DFT results

## V3Rh7 (space group C2/m)
DFT-HSE06 results
remark: doubtful: it includes the strain energy of another functional's geometry
energy of formation: -0.49 eV per atom

## orthorhombic Ga2VO4 (space group Imma, orthorhombic), neutral oxygen monovacancy (next to 2 Ga and 2 V), 28-atom cell
PBEsol+DMFT results
largest lasting moment of a d shell in the paramagnet: 2.905 μB
largest instantaneous moment of a d shell: 2.991 μB

## orthorhombic Cu2BaO3 (space group Cmmm, orthorhombic), neutral oxygen monovacancy (3-fold site), 36-atom cell
DFT-PBEsol results
density of states within about 0.4 eV of the Fermi level: 0.288 states/eV per atom

## CdGe2O5 (space group P-1), (010) surface, 9.9 Å film
HSEsol results
theoretical smallest direct gap: 3.295 eV

## Mg2Hg2Zn3S7 (space group Cm)
DFT-HSE06 results
energy of formation: -0.90 eV per atom

## tetragonal Ga6HfSc (space group P4/mmm, tetragonal), neutral hafnium on the scandium site, 32-atom cell
DFT-PBEsol results
remark: doubtful
density of states within about 0.4 eV of the Fermi level: 0.327 states/eV per atom

## Cr4VTe8 (space group P-3m1), Sn substituting for Cr (8-fold site), 1 in 8
DFT-PBEsol results
substitution energy: 0.48 eV

## (100)-oriented tetragonal PtFe2Mn surface (space group I4/mmm, tetragonal), 7.2 Å film
MS1 results
remark: not the ground state
density of states within about 0.2 eV of the Fermi level: 0.791 states/eV per atom
spin polarisation near the Fermi level: -25.27 %
largest spin moment on one atom: 4.093 μB

## hexagonal Pt3Fe (space group P63/mmc, hexagonal), neutral platinum monovacancy, 24-atom cell, Pt-rich
PET-OMat-S (machine-learned potential) results
defect formation energy: 1.32 eV

## ScHfTaO6 (space group P42nm), (100) surface, 4.8 Å film
DFT-HSE06 results
surface energy: 1.18 J/m²

## (110)-oriented tetragonal Zn2Pd3Ti surface (space group P4/mmm, tetragonal), 8.1 Å film
r2SCAN+D3(BJ)-ATM results
density of states within about 0.2 eV of the Fermi level: 0.548 states/eV per atom
spin polarisation near the Fermi level: 10.05 %
largest spin moment on one atom: 1.033 μB

## (110)-oriented cubic Al2RhRu surface (space group Fm-3m, cubic), 6.3 Å film
DFT (LDA) results
remark: doubtful: it includes the strain energy of another functional's geometry
surface energy: 2.62 J/m²